Compound  Case  Method  Remark  Result
solid Ru(C7H7O)(C5H5) (C7H7O has SMILES CC([O-])=C1C=CC=C1)  molecular crystal, sp. gr. P21/c, Z(primitive) = 4  rev-vdW-DF2  this method missed its lab check on differences between like compounds; this functional's sublimation energies depend on the pseudopotentials  E_sub (no ZPE or thermal corrections) 112.3 kJ/mol; enthalpy of sublimation at 298 K, estimated as the static sublimation energy minus 2RT 107.4 kJ/mol; energy required to separate the crystal into isolated molecules frozen at their crystal geometry 116.7 kJ/mol; negative of the intramolecular strain energy in the crystal -4.4 kJ/mol
solid Rh(C11H18P)(CO) (C11H18P has SMILES CCP(CC)CCc1cc[cH-]c1)  molecular crystal, space group Pna21, 4 formula units per primitive cell  r2SCAN-D4//rev-vdW-DF2  the same calculation in rev-vdW-DF2 missed its lab check on differences between like compounds  E_sub (no ZPE or thermal corrections) 108.7 kJ/mol; enthalpy of sublimation at 298 K, estimated as the static sublimation energy minus 2RT 103.7 kJ/mol; D4 vdW part of the vibrationless sublimation energy 64.1 kJ/mol
SbI3(cr)  molecular crystal, sp. gr. R-3, Z(primitive) = 2  PBE0-D4//rev-vdW-DF2  the same calculation in rev-vdW-DF2 missed its lab check on differences between like compounds; the crystal's bond lengths may be wrong, to judge by measurements; the molecule's bonding changes as it leaves the crystal  E_sub (no ZPE or thermal corrections) 120.3 kJ/mol; heat of sublimation at 298 K 115.5 kJ/mol; D4 vdW part of the vibrationless sublimation energy 105.5 kJ/mol
solid Mo(C11H11)(allyl)(CO)2 (C11H11 has SMILES Cc1ccc(C)[c-]2cccc12)  molecular crystal, space group P21/c, 4 formula units per primitive cell  r2SCAN-D4//rev-vdW-DF2  the same calculation in rev-vdW-DF2 missed its lab check on differences between like compounds  E_sub (no ZPE or thermal corrections) 107.9 kJ/mol; enthalpy of sublimation at 298 K, estimated as the static sublimation energy minus 2RT 103.0 kJ/mol; D4 vdW part of the vibrationless sublimation energy 66.6 kJ/mol
sublimation 1/2 In2(C2H6NO)2(Me)4(s) → InC4H12NO(g) (C2H6NO has SMILES CN(C)[O-])  molecular crystal, SG P21/c, 2 f.u./primitive cell, hypothetical packing modeled on the Ga analog  rev-vdW-DF2  this method missed its lab check on differences between like compounds; the real compound may be bridged, and far less volatile; this functional's sublimation energies depend on the pseudopotentials  E_sub (no ZPE or thermal corrections) 125.0 kJ/mol; heat of sublimation at 298 K 118.6 kJ/mol
solid Gd(C8H17N2)3 (C8H17N2 has SMILES CC[N-]C(C)=NC(C)(C)C)  molecular crystal, space group P21/c, 4 formula units per primitive cell  r2SCAN-D4//rev-vdW-DF2  the same calculation in rev-vdW-DF2 missed its lab check on differences between like compounds  E_sub (no ZPE or thermal corrections) 136.6 kJ/mol; enthalpy of sublimation at 298 K, estimated as the static sublimation energy minus 2RT 131.7 kJ/mol; D4 vdW part of the vibrationless sublimation energy 98.5 kJ/mol
solid W(C11H11)(allyl)(CO)2 (C11H11 has SMILES Cc1ccc(C)[c-]2cccc12)  molecular crystal, SG P21/c, 4 f.u./primitive cell, hypothetical packing modeled on the Mo analog  rev-vdW-DF2  this method missed its lab check on differences between like compounds; this functional's sublimation energies depend on the pseudopotentials  E_sub (no ZPE or thermal corrections) 122.8 kJ/mol; enthalpy of sublimation at 298 K, estimated as the static sublimation energy minus 2RT 117.9 kJ/mol; energy required to separate the crystal into isolated molecules frozen at their crystal geometry 125.6 kJ/mol; negative of the intramolecular strain energy in the crystal -2.7 kJ/mol
crystal-to-vapor transition 1/2 Ta2Br10 → TaBr5  molecular crystal, sp. gr. C2/m, Z(primitive) = 3  r2SCAN-D4//rev-vdW-DF2  the same calculation in rev-vdW-DF2 missed its lab check on differences between like compounds  E_sub (no ZPE or thermal corrections) 81.4 kJ/mol; heat of sublimation at 298 K 76.5 kJ/mol